First-principles data

compound	symmetry	case	functional	remark	highest-frequency Γ mode without LO–TO splitting [cm⁻¹]
Y3As2	R-3m	-	HSE	without LO-TO splitting	207
Co4PtCu	P-6	-	DFT-LDA	without LO-TO splitting	287
C2H6Zn	P21/c	at 8 GPa	HSE06+D3	without LO-TO splitting	3206
BaCaTaNbO6	F-43m	-	MACE-MPA-0 (machine-learned potential)	without LO-TO splitting	705
Al3SbAs2	P-3m1	-	GGA-PBEsol	without LO-TO splitting	310
FeCoNi6	P4/mmm	-	PET-OMat-S (machine-learned potential)	without LO-TO splitting	276
KLi2IrH6	P-3m1	-	SG4	without LO-TO splitting	2066
WAg	Pm-3m	-	MACE-MPA-0 (machine-learned potential)	without LO-TO splitting	150
W2Mo2CrN5	P3m1	-	PET-OMat-S (machine-learned potential)	without LO-TO splitting	547
Ti2SiBiTe2	P-4m2	-	HSE06+D3(BJ)	without LO-TO splitting	310
Ga6NP4As	P3m1	-	BEEF-vdW	without LO-TO splitting	540
MnAu6Ag2	C2/m	-	PET-OMat-S (machine-learned potential)	without LO-TO splitting	149